Simulation summary

Bi2Sb2Se3Te3 (R3m) (-2% uniaxial strain along [1-100]) was studied in PBE+D3(BJ), where its energy relative to the unstrained cell equals 2.195 meV/atom and its uniaxial stress, positive in tension equals -1.167 GPa.

ScNbTe4 (P-6m2) was studied in PBE+D3(BJ), where its lattice constant a equals 3.654 Å, its lattice constant c equals 14.01 Å, its density equals 6.644 g/cm³ and its mean distance to the nearest neighbour equals 2.853 Å.

Within GW (G0W0@PBE), LaYO3 (lanthanum yttriate) (P3m1) (+1.5% uniaxial strain along [0001], other dimensions held) is found to have a calculated smallest direct gap of 6.170 eV.

Sr2CeSnO6 (P4/mmm) (at 6 GPa) was studied in GGA-PBEsol, where its lattice constant a equals 5.884 Å, its lattice constant c equals 4.188 Å, its density equals 6.071 g/cm³, its mean distance to the nearest neighbour equals 2.217 Å, its shortest distance from Sn to its first shell of neighbours equals 2.000 Å and its longest distance from Sn to its first shell of neighbours equals 2.094 Å.

Ga2SiTe (P3m1) (+1% biaxial strain in the (0001) plane) was studied in PBE+D3(BJ) (remark: without LO-TO splitting), where its highest zone-center phonon equals 369 cm-1.

Within GGA-PBEsol, NiAs-type PdBi (on the lattice of PdTe) is found to have a density of states within about 0.2 eV of the Fermi level of 0.436 states/eV per atom, a mean Fermi velocity of 8.869 10⁵ m/s, a Drude plasma energy (mean over directions) of 7.211 eV, a Drude plasma energy (in the basal plane) of 7.435 eV, a Drude plasma energy (along c) of 6.740 eV and a resistivity times mean free path, ρλ (mean over directions) of 9.692 10⁻¹⁶ Ω m².

Within GGA-PBEsol, Pd (palladium) is found to have a density of states within about 0.2 eV of the Fermi level of 2.141 states/eV per atom, a mean Fermi velocity of 2.955 10⁵ m/s, a shear modulus (Hill average) of 53.01 GPa, a Young's modulus (Hill average) of 146.5 GPa, an elastic constant C11 of 246.6 GPa and an elastic constant C12 of 186.7 GPa. In experiments on it, the shear modulus is 43.44 GPa (fcc (A1)), the Young's modulus is 123 GPa (polycrystal, conventional grain size), the C11 is 227.1 GPa (cubic, single crystal) and the C12 is 171 GPa (fcc, single crystal).

Within r²SCAN, ordered MgS0.5Te0.5 (P3m1) is found to have a calculated smallest direct gap of 2.127 eV.

anatase-type zirconium(IV) oxide (+3% biaxial strain in the (001) plane) was studied in GGA-PBE, where its energy relative to the unstrained cell equals 19.51 meV/atom and its mean in-plane stress, positive in tension equals 7.206 GPa.

Within GGA-PBE, KLaHf2S6 (P4/mmm) is found to have a volume of 24.5 Å³/atom.

27R-carborundum was studied in vdW-DF-C09 (remark: doubtful: it includes the strain energy of another functional's geometry), where its formation energy equals -0.26 eV/atom. Experiment gives SiC (phase not stated) a formation enthalpy of -65.3 kJ/mol (298 K).

Within GGA-PBEsol, CoNi2Cu2 (R3m) is found to have a magnetic moment of 0.44 μB/atom.